{"compound": "TaNb3As4O4", "space_group": "Cm", "method": "PBEsol", "atomic volume [Å³/atom]": 19.5}
{"compound": "titanium tungsten silicide (TiW3Si8)", "space_group": "Pmmm", "method": "PBEsol", "θD from the mean sound velocity [K]": 622.3}
{"compound": "intermetallic LiNi7", "space_group": "Fm-3m", "method": "r2SCAN", "atomic volume [Å³/atom]": 10.4}
{"compound": "Ba2TeSe2S", "space_group": "P1", "method": "r2SCAN", "calculated density [g/cm³]": 4.731, "a-axis lattice constant [angstrom]": 5.013, "unit-cell edge length b [angstrom]": 5.484, "unit-cell edge length c [angstrom]": 8.698}
{"compound": "gallium aluminum nitride (GaAl2N3)", "space_group": "Imm2", "system": "biaxially strained by +2% in the (001) plane, cell otherwise fixed", "method": "PBEsol", "strain energy [meV atom⁻¹]": 11.07, "average of the two in-plane principal stresses (tension taken as positive) [GPa]": 8.072}
{"compound": "zirconium titanium indium carbide (Zr3TiIn2C2)", "space_group": "P3m1", "method": "PBEsol", "lowest zone-centre optic mode frequency (negative when imaginary) [cm-1]": 64.92, "ρph(300 K) in the ab plane [uOhm cm]": 10.43, "c-axis resistivity due to electron-phonon scattering at 300 K [uOhm cm]": 60.34, "electron mean free path at 300 K [nm]": 14.87}
{"compound": "magnesium chromium oxide (MgCr2O5)", "space_group": "Cmcm", "method": "PBEsol", "lowest zone-centre optic mode frequency (negative when imaginary) [cm-1]": 90.38}
{"compound": "V3W", "space_group": "Cmcm", "method": "r²SCAN+rVV10", "atomic volume [Å³/atom]": 13.8}
{"compound": "intermetallic La2RuCuZn4", "space_group": "Amm2", "method": "r2SCAN", "λep": 0.709, "electron mean free path at 300 K [nm]": 2.946}
{"compound": "Zr2N2O", "space_group": "C2/m", "method": "HSE06", "theoretical lowest direct band-gap energy E_dir [eV]": 3.042}
{"compound": "wurtzite MgSe", "system": "biaxially strained by +1% in the (0001) plane", "method": "RS-DDH", "theoretical electronic band gap [eV]": 4.12, "experiment": "unstrained MgSe (zinc blende, F-43m): band gap 4.05 eV (300 K)"}
{"compound": "aluminum indium selenide (AlInSe2)", "space_group": "Cm", "method": "PET-OMAD-S (machine-learned potential)", "remark": "without LO-TO splitting", "top zone-centre optical mode [cm-1]": 339}